| Formula | Case | Theory | Remark | Result |
|---|---|---|---|---|
| F-43m 3C-SiC with B impurities filling 3.12% of the C sites (N_B = 1.5×10²¹ cm⁻³) | neutral dopants arranged periodically, fixed undoped r2SCAN cell, without spin-orbit interaction | TASK on r²SCAN geometries | not checked against measurements | calculated band gap of the undoped host 1.990 eV |
| SiGe (F-43m) with N on 6.25% of the Ge sites (1.5×10²¹ cm⁻³) | ordered alloy, periodic array of neutral dopants, at the undoped r2SCAN lattice, site symmetry 3m, no spin-orbit coupling | r²SCAN | not checked against measurements | calculated band gap of the undoped host 0.774 eV |
| rhombohedral InGaZnO4 (R3m) with Sn substituting for 25% of the Zn (3.1×10²¹ dopants per cm³) | gallium and zinc occupying different crystal layers, neutral dopant superlattice, r2SCAN cell parameters of the undoped host, SOC excluded | r²SCAN | not checked against measurements | calculated band gap of the undoped host 1.748 eV; calculated gap between the doped cell's filled and empty bands (at the sampled k-points) 0.500 eV |
| bulk GaAs (F-43m) in which S substitutes for 6.25% of the As (N_S = 1.4×10²¹ cm⁻³) | neutral dopants arranged periodically, fixed undoped r2SCAN cell, without spin-orbit interaction | r²SCAN | not checked against measurements | calculated band gap of the undoped host 0.925 eV |
| nitrogen-doped 4H-SiC (P6_3mc) containing 1.3×10²¹ cm⁻³ of substitutional N_C (2.78% of that sublattice) | dopants: neutral and periodic, site: hexagonal, neighbors: 4 Si, lattice: undoped r2SCAN, site symmetry: 3m, SOC: off | LAK on r²SCAN geometries | not checked against measurements | calculated band gap of the undoped host 3.008 eV |
| bulk Ge (Fd-3m) containing Al_Ge defects at a site fraction of 1.56% (6.8×10²⁰ cm⁻³) | periodic dopants in the neutral charge state, undoped r2SCAN lattice vectors, spin-orbit effects omitted, bottom of the conduction band taken at L | r²SCAN | not checked against measurements; the band edge that is followed isn't the host's outermost in this method | calculated band gap of the undoped host 0.448 eV |
| F-43m 3C-SiC with As impurities filling 3.12% of the C sites (N_As = 1.5×10²¹ cm⁻³) | neutral dopants arranged periodically, fixed undoped r2SCAN cell, without spin-orbit interaction | TASK on r²SCAN geometries | not checked against measurements | calculated band gap of the undoped host 1.990 eV |
| phosphorus-doped 4H-SiC (P6_3mc) containing 3.0×10²¹ cm⁻³ of substitutional P_C (6.25% of that sublattice) | dopants: neutral and periodic, site: hexagonal, neighbors: 4 Si, lattice: undoped r2SCAN, site symmetry: 3m, SOC: off | HSE06 on r²SCAN geometries | not checked against measurements | calculated band gap of the undoped host 3.137 eV |
| ZnO (P63mc) with Sn on 6.25% of the Zn sites (2.6×10²¹ cm⁻³) | periodic array of neutral dopants, at the undoped r2SCAN lattice, no spin-orbit coupling | HSE06 on r²SCAN geometries | not checked against measurements | calculated band gap of the undoped host 2.514 eV; calculated gap between the doped cell's filled and empty bands (at the sampled k-points) 1.510 eV |
| Ge (Fd-3m) with In on 1.56% of the Ge sites (6.8×10²⁰ cm⁻³) | periodic array of neutral dopants, at the undoped r2SCAN lattice, no spin-orbit coupling, conduction band edge taken at L | r²SCAN | not checked against measurements; the band edge that is followed isn't the host's outermost in this method | calculated band gap of the undoped host 0.448 eV |
| Br-doped β-Ga2O3 (C2/m, 5.56% of O sites substituted, 3.2×10²¹ cm⁻³) | periodic array of neutral dopants, site beside 3 Ga (1 of them tetrahedral), at the undoped r2SCAN lattice, no spin-orbit coupling | TASK on r²SCAN geometries | not checked against measurements | calculated band gap of the undoped host 4.060 eV |
| Si3Ge (P-4m2) with Al on 0.694% of the Si sites (2.5×10²⁰ cm⁻³) | ordered alloy, periodic array of neutral dopants, site beside 2 Si and 2 Ge, at the undoped r2SCAN lattice, site symmetry mm2, no spin-orbit coupling | r²SCAN | not checked against measurements | calculated band gap of the undoped host 0.553 eV |
| Se-doped InAs (F-43m, 2.8×10²⁰ cm⁻³, 1.56% of As sites substituted) | non-SOC calculation, ordered array of charge-neutral dopants, undoped r2SCAN+rVV10 cell parameters | TASK on r²SCAN geometries | not checked against measurements | calculated band gap of the undoped host 0.655 eV |
| c-Ge (Fd-3m) containing 1.4×10²¹ Ga atoms per cm³ on lattice sites (3.12 at.%) | periodic dopants in the neutral charge state, undoped r2SCAN lattice vectors, spin-orbit effects omitted, bottom of the conduction band taken at L | HSE06 on r²SCAN geometries | not checked against measurements; the band edge that is followed isn't the host's outermost in this method | calculated band gap of the undoped host 0.733 eV |
| GaAs (F-43m) with O on 3.12% of the As sites (6.9×10²⁰ cm⁻³) | periodic array of neutral dopants, at the undoped r2SCAN lattice, no spin-orbit coupling | HSE06 on r²SCAN geometries | not checked against measurements | calculated band gap of the undoped host 1.304 eV |
| Ia-3 In2O3 containing 1.9×10²¹ Hf atoms/cm³ in place of 6.25% of the In atoms | dopants: neutral and periodic, site neighbors: 6 O, lattice: undoped r2SCAN, site symmetry: 2, SOC: off | HSE06 on r²SCAN geometries | not checked against measurements | calculated band gap of the undoped host 2.587 eV |